Mg₄IrCu (space group I422, tetragonal); r2SCAN meta-GGA; plasma frequency 2.63 eV; rms Fermi velocity 5.11 ×10⁵ m/s; resistivity times mean free path 39.0 ×10⁻¹⁶ Ω m²; lowest plasma frequency 2.61 eV; highest plasma frequency 2.67 eV; resistivity times mean free path along best axis 37.8 ×10⁻¹⁶ Ω m²
TiVW₂ (space group F4̄3m, cubic); r2SCAN meta-GGA; plasma frequency 4.51 eV; rms Fermi velocity 4.02 ×10⁵ m/s; resistivity times mean free path 10.4 ×10⁻¹⁶ Ω m²
Ag₂SF (space group Imma, orthorhombic); r2SCAN meta-GGA; plasma frequency 3.31 eV; rms Fermi velocity 4.26 ×10⁵ m/s; resistivity times mean free path 19.9 ×10⁻¹⁶ Ω m²; lowest plasma frequency 1.89 eV; highest plasma frequency 4.44 eV; resistivity times mean free path along best axis 11.2 ×10⁻¹⁶ Ω m²
ZrPd6Al (space group P4/mmm); r2SCAN meta-GGA; plasma frequency 3.50 eV; rms Fermi velocity 4.90 ×10⁵ m/s; resistivity times mean free path 23.6 ×10⁻¹⁶ Ω m²; lowest plasma frequency 3.14 eV; highest plasma frequency 3.66 eV; resistivity times mean free path along best axis 22.8 ×10⁻¹⁶ Ω m²
Cr₄Fe (space group C2/m, monoclinic); r2SCAN meta-GGA; plasma frequency 0.80 eV; rms Fermi velocity 2.25 ×10⁵ m/s; resistivity times mean free path 257 ×10⁻¹⁶ Ω m²; lowest plasma frequency 0.77 eV; highest plasma frequency 0.83 eV; resistivity times mean free path along best axis 197 ×10⁻¹⁶ Ω m²
Sr₂Ca₃Sb₃ (space group P6₃/mcm, hexagonal); r2SCAN+rVV10; plasma frequency 0.85 eV; rms Fermi velocity 2.62 ×10⁵ m/s; resistivity times mean free path 192 ×10⁻¹⁶ Ω m²; lowest plasma frequency 0.54 eV; highest plasma frequency 1.26 eV; resistivity times mean free path along best axis 89.2 ×10⁻¹⁶ Ω m²
RuIrTe₄ (space group P2/m, monoclinic); r2SCAN meta-GGA; plasma frequency 3.09 eV; rms Fermi velocity 3.71 ×10⁵ m/s; resistivity times mean free path 20.3 ×10⁻¹⁶ Ω m²; lowest plasma frequency 2.86 eV; highest plasma frequency 3.39 eV; resistivity times mean free path along best axis 18.3 ×10⁻¹⁶ Ω m²
Sr₂Pd₂Ge₃ (space group Cmcm, orthorhombic); r2SCAN meta-GGA; plasma frequency 2.64 eV; rms Fermi velocity 3.56 ×10⁵ m/s; resistivity times mean free path 27.2 ×10⁻¹⁶ Ω m²; lowest plasma frequency 1.75 eV; highest plasma frequency 3.08 eV; resistivity times mean free path along best axis 21.1 ×10⁻¹⁶ Ω m²
PtAuSn₆ (space group C2/m, monoclinic); r2SCAN meta-GGA; plasma frequency 3.42 eV; rms Fermi velocity 4.98 ×10⁵ m/s; resistivity times mean free path 22.9 ×10⁻¹⁶ Ω m²; lowest plasma frequency 3.08 eV; highest plasma frequency 3.74 eV; resistivity times mean free path along best axis 19.9 ×10⁻¹⁶ Ω m²
La₂Sc₂Ga₂O (space group I4/mmm, tetragonal); r2SCAN meta-GGA; plasma frequency 1.57 eV; rms Fermi velocity 2.67 ×10⁵ m/s; resistivity times mean free path 58.7 ×10⁻¹⁶ Ω m²; lowest plasma frequency 1.54 eV; highest plasma frequency 1.63 eV; resistivity times mean free path along best axis 52.7 ×10⁻¹⁶ Ω m²
Pd₂Au₈Zn (space group C2/m, monoclinic); r2SCAN meta-GGA; plasma frequency 6.87 eV; rms Fermi velocity 9.77 ×10⁵ m/s; resistivity times mean free path 10.5 ×10⁻¹⁶ Ω m²; lowest plasma frequency 6.64 eV; highest plasma frequency 7.05 eV; resistivity times mean free path along best axis 10.0 ×10⁻¹⁶ Ω m²
MoCr₂Ni₉ (space group P4/mmm, tetragonal); r2SCAN meta-GGA; plasma frequency 2.97 eV; rms Fermi velocity 2.05 ×10⁵ m/s; resistivity times mean free path 13.6 ×10⁻¹⁶ Ω m²; lowest plasma frequency 2.14 eV; highest plasma frequency 3.31 eV; resistivity times mean free path along best axis 11.4 ×10⁻¹⁶ Ω m²
GdRh5 (space group P6/mmm); r2SCAN meta-GGA; plasma frequency 5.23 eV; rms Fermi velocity 3.85 ×10⁵ m/s; resistivity times mean free path 7.63 ×10⁻¹⁶ Ω m²; lowest plasma frequency 4.95 eV; highest plasma frequency 5.73 eV; resistivity times mean free path along best axis 6.22 ×10⁻¹⁶ Ω m²
Sr2FeRhO6 (space group Fm-3m); r2SCAN+U; plasma frequency 2.37 eV; rms Fermi velocity 3.11 ×10⁵ m/s; resistivity times mean free path 29.4 ×10⁻¹⁶ Ω m²; spin polarisation of current -100 %
LaCoPdGe₂ (space group I4̄m2, tetragonal); r2SCAN meta-GGA; plasma frequency 3.15 eV; rms Fermi velocity 4.31 ×10⁵ m/s; resistivity times mean free path 22.3 ×10⁻¹⁶ Ω m²; lowest plasma frequency 2.66 eV; highest plasma frequency 3.94 eV; resistivity times mean free path along best axis 14.7 ×10⁻¹⁶ Ω m²
blue gold (AuIn₂); r2SCAN meta-GGA; plasma frequency 7.64 eV; rms Fermi velocity 12.7 ×10⁵ m/s; resistivity times mean free path 11.1 ×10⁻¹⁶ Ω m²